Calculated properties

fcc Cu, -1% biaxial strain parallel to (001) | revPBE (remark: doubtful: the differences between the cells may be largely numerical noise or rounding) | N(E) within ~0.2 eV of E_F: 0.294 states/eV per atom
MnFePt6 (P4/mmm), -0.8% biaxial strain parallel to (100) | SCAN | N(E) within ~0.2 eV of E_F: 0.581 states/eV per atom | spin polarisation near the Fermi level: 8.20 % | maximum site-projected spin moment: 4.050 μ_B
CaLaBi2O6 (Fm-3m) | DFT-PBE (remark: doubtful) | N(E) within ~0.2 eV of E_F: 0.491 states/eV per atom
Ga2NP (P3m1), -2.4% biaxial strain parallel to (0001) | DFT-PBE | N(E) within ~0.2 eV of E_F: 0.086 states/eV per atom